Ir2AgPt3Ni2Al8 (Amm2) / PET-OMat-S (machine-learned potential) (remark: doubtful: it relaxed to a cell whose proportions differ from the given one's by over 8%) / S-wave velocity of the polycrystalline material: 2.163 km s⁻¹ / ΘD (elastic): 299.8 K
orthorhombic ZnHgS2 (Pmc2_1) / PBEsol / hole effective mass mh* harmonically averaged over directions: 0.210 m_e / mixing enthalpy with respect to P63mc ZnS and P63mc HgS: 12.48 meV atom⁻¹
hexagonal KCuTe (P6_3/mmc), Zn_{Cu}, 1 in every 8 substituted / DD-RSH-CAM (remark: doubtful) / total magnetic moment per cell: 0.500 Bohr magnetons / maximum local spin moment: 0.048 Bohr magnetons
monoclinic Ba2BiNbO6 (C2/c), Pb_{Ba} (site 2 of 2), 1 in every 8 substituted / r²SCAN (remark: doubtful: it includes the strain energy of another functional's geometry) / substitution energy: 4.2 eV
orthorhombic Ba2SeTe (Pmmn), (001) slab, slab thickness = 9.6 Å / r²SCAN / ionisation energy: 4.2 eV
cubic KNa2Sb (Fm-3m), (110) slab, slab thickness = 8.2 Å / HSE06 / ionisation energy: 3.5 eV
C15 TiCo2 (Fd-3m), Zn_{Ti}, 1 in every 8 substituted / r²SCAN / density of electronic states g(E) within roughly 0.4 eV on either side of the Fermi level: 1.324 states/eV per atom
In2Ga2S3Se3 (Cm), neutral Ga interstitial, 30-atom cell / HSE06+D3(BJ) / theoretical largest spacing between adjacent energy levels near the Fermi level: 0.410 eV / theoretical HOMO-LUMO gap: 0.000 eV
orthorhombic CoPt2Cu4 (Immm), (010) slab, slab thickness = 5.4 Å / PET-OMat-S (machine-learned potential) / surface energy γ: 1.7 J/m^2
CoPd8 (I4/mmm), neutral Pd vacancy (next to 1 Co and 11 Pd), 27-atom cell / PBEsol (remark: doubtful) / total magnetic moment per cell: 12.92 Bohr magnetons
sphalerite ZnTe, Re_{Zn}, 1 in every 16 substituted / r²SCAN+rVV10 / substitution energy: 4.8 eV
tetragonal CsLiCl2 (P4/nmm), Te_{Cl} (6-fold site), 1 in every 16 substituted / r²SCAN+D4 / total magnetic moment per cell: 1 Bohr magnetons / maximum local spin moment: 0.516 Bohr magnetons
monoclinic CrCo5 (C2/m) / PBEsol+SOC (remark: doubtful) / theoretical band-gap energy: 0.0 eV
Ge4SeSTe2, two-dimensional crystal / LDA (remark: doubtful) / ionisation energy: 4.4 eV
tetragonal Y2PdCu3Ga4 (P-4m2), V_{Ga}⁰ (site 3 of 3), 30-atom cell, chemical potentials of the pure elements / r²SCAN-L (remark: doubtful: it includes the strain energy of another functional's geometry) / defect formation energy: 1.5 eV
monoclinic V6Mo (C2/m), (100) slab, slab thickness = 13.3 Å / r²SCAN / surface energy γ: 3.0 J/m^2
monoclinic Ca2AlBiO6 (P2_1/c), (010) slab, slab thickness = 5.6 Å / r²SCAN+D3(BJ)-ATM / electron affinity χ: 4.0 eV
orthorhombic Ba2SiTe4 (Ama2) / PET-OMat-S (machine-learned potential) / ΘD (elastic): 131.4 K
TiRhAs, thin film exposing the (110) face, thickness ≈ 8 Å, indices referred to the ordered cell / HSE03 / electron affinity χ: 3.8 eV
monoclinic InGa2Al3P6 (C2), (100) slab, slab thickness = 5.9 Å / PBEsol / theoretical lowest direct band-gap energy E_dir: 0.666 eV
hexagonal Ti2Mn3Si (P6_3/mmc) / r²SCAN / cell length a: 4.727 Å / c lattice constant: 7.779 Å
Rh2Ni2AsP (P4mm), neutral Rh-on-As antisite, 24-atom cell / OFR2 (remark: doubtful: the average over energy may be far from the value at the Fermi level itself, and can even change the other way) / density of electronic states g(E) within roughly 0.4 eV on either side of the Fermi level: 0.678 states/eV per atom
monoclinic Mg2La3B (P2/m) / PBEsol (remark: doubtful: the average over energy may be far from the value at the Fermi level itself, and can even change the other way) / density of electronic states g(E) within roughly 0.4 eV on either side of the Fermi level: 0.980 states/eV per atom
Be4Sn4P4BiSb3 (P1) / HSE06 / mixing enthalpy with respect to Cc BeSnPBi and Cc BeSnPSb: 1.107 meV atom⁻¹
cubic Ni2GeO4 (Fd-3m), Se_{Ni}, 25% Se doping / mBEEF (remark: doubtful: the cell's symmetry or starting geometry may have kept it from a lower structure) / total magnetic moment per cell: 3.971 Bohr magnetons / maximum local spin moment: 1.644 Bohr magnetons
tetragonal Ca2Pt7GaSi3 (I-4m2), Hf_{Ca}, 1 in every 4 substituted / HSE06 / density of electronic states g(E) within roughly 0.4 eV on either side of the Fermi level: 0.232 states/eV per atom
orthorhombic Sc6Au5Ag (Cmmm), (010) slab, slab thickness = 14.3 Å / r²SCAN / surface energy γ: 1.2 J/m^2
InGa5As5Sb (Pm), neutral Ga vacancy (site 2 of 5), 24-atom cell / r²SCAN / theoretical largest spacing between adjacent energy levels near the Fermi level: 0.405 eV / theoretical HOMO-LUMO gap: 0.000 eV
BaAu3Si (I4mm), (100) surface, 4.7 Å film / r²SCAN / density of electronic states g(E) within roughly 0.2 eV on either side of the Fermi level: 0.591 states/eV per atom
monoclinic Mg3Cd2HgTe6 (Cm), V_{Te}⁰ (site 3 of 6), 36-atom cell, chemical potentials of the pure elements / HSE06 / defect formation energy: 2.2 eV
cubic Ti2Rh6B (Fm-3m) / r²SCAN / mean atomic volume: 13 Å³ per atom
Cd2ZnSSe2 (Pm), Br substituting for Se (site 3 of 4), 1 in 8 / r²SCAN / cell length a: 7.337 Å / b-axis length: 4.142 Å / c lattice constant: 10.26 Å / average bond length at the dopant site (4 nearest neighbors): 2.824 Å / relative variation of the volume per atom: 2.356 %